formula  space group  lab value  functional  result
ordered Hf₀.₇₅Zr₀.₂₅C  Pm3̄m  -  r2SCAN  volume 12.6 Å³ per atom
ZnInAsTe  Pmn21  -  r2SCAN+rVV10  calculated band gap 0.85 eV
calcium nickel nitride (CaNiN)  P4₂/mmc  -  a learned potential, quasi-harmonic to first order, on a structure that the potential relaxed and DFT didn't  thermal expansion along c at 300 K by a learned potential 14.1 10⁻⁶/K
NaYW2O8  I-4  -  r2SCAN  formation energy -2.74 eV per atom
Y₂ThPd  Pnma  -  r2SCAN  net magnetic moment 0.00 μB per atom
La₄TaN₅  I4  -  r2SCAN  bulk modulus 123 GPa
α-Mg3Bi2  P-3m1  Mg3Bi2 (amorphous): optical gap = 0.42 eV (film, annealed at 200 K, 40.4 at.% Bi, optical absorption)  optB86b-vdW  calculated band gap 0.00 eV
Ba₃Cr₂S₆  R3̄c  -  HSE06  calculated band gap 2.11 eV
TaPt  P4/mmm  -  r2SCAN  root-mean-square Fermi velocity 7.31 10⁵ m/s; plasma frequency along a 6.74 eV; plasma frequency along b 6.74 eV; plasma frequency along c 6.23 eV
corundum-type Mg₄Ta₂O₉  -  -  HSE06  calculated least direct gap 6.03 eV; density 6.20 g/cm³; energy above competing phases -28 meV/atom
RaNb₇O₉  P4/mmm  -  Ziman's formula (on r2SCAN's electron-phonon coupling, with PBEsol's spin-orbit correction)  rise of the phonon-limited resistivity with temperature at 300 K 0.412 % per K
K2Si2S5  C2/c  -  r2SCAN+rVV10  lowest optical vibration at Γ 33 cm⁻¹; highest vibration at Γ, with the longitudinal shift 647 cm⁻¹